crystal & symmetry & system & theory & remark & result \\
\hline
Ti3Se & Cmcm, orthorhombic & (0 1 0) facet, t_film = 9.4 Å & DFT-PBEsol & - & γ_surf 2.2 J/m2 \\
VSn2TaSe8 & P2/m, monoclinic & substitutional Bi impurity at the Se site (Bi_Se) (next to 1 Sn and 2 Ta), 1 of 16 replaced & HSE06+D3(BJ) & - & net spin magnetic moment per cell 3.667 μ_B; maximum local spin moment 1.797 μ_B \\
Ti2Pd5 & P-1, triclinic & substitutional Mn impurity at the Ti site (Mn_Ti), 1 of 8 replaced & DFT-PBEsol & - & density of states within about 0.4 eV of the Fermi energy 0.717 states/eV per atom; spin polarisation near the Fermi level -3.41 %; net spin magnetic moment per cell 3.395 μ_B; maximum local spin moment 3.687 μ_B \\
WGe2 & I4/mmm, tetragonal & - & r2SCAN-L & - & density of states within about 0.4 eV of the Fermi energy 0.251 states/eV per atom \\
Nb3Mn2Ru & P4/mmm, tetragonal & - & DFT (r2SCAN) & - & density of states within about 0.4 eV of the Fermi energy 0.659 states/eV per atom \\
FeNi6 & R-3, rhombohedral & (10-11) facet, t_film = 12.3 Å & DFT (r2SCAN) & - & work function 4.4 eV \\
Y3Ag2Si4 & C2/m, monoclinic & (0 1 0) facet, t_film = 4.2 Å & hybrid DFT (HSE06) & doubtful: it includes the strain energy of another functional's geometry & γ_surf 1.1 J/m2 \\
YCuMnTe3 & Cmcm, orthorhombic & substitutional Fe impurity at the Mn site (Fe_Mn), 1 of 6 replaced & r2SCAN+rVV10 & - & a-axis lattice constant 4.131 angstrom; cell length b 14.47 angstrom; c-axis length 11.31 angstrom; average of the 9 shortest interatomic distances from the doping site 2.861 angstrom; ΔV_atom/V_atom -0.280 % \\